Crystal  Symmetry  Method  Formation energy from the elements [eV/atom]
rhombohedral ordered LuTe₀.₅S₀.₅  R3̄m  HSE06 hybrid DFT  -1.66
trigonal Cu₂YLaO₄  P3̄m1  mBEEF  -2.60
In4Ga2AsP3Sb2  P1  HSE06 hybrid DFT  -0.29
CdZn4O5  C2/m  GGA-PBEsol  -1.27
tetragonal AlSc₆N₇  I4/mmm  PET-OMAD-S (machine-learned potential)  -1.95
tetragonal InTlTe₂  I4̄m2  vdW-DF3-opt1  -0.28
Ti6MoW3Al2  I4mm  GGA-PBEsol  -0.18
tetragonal SnCu₂SiP₄  I4̄  r²SCAN+D3(BJ)  -0.10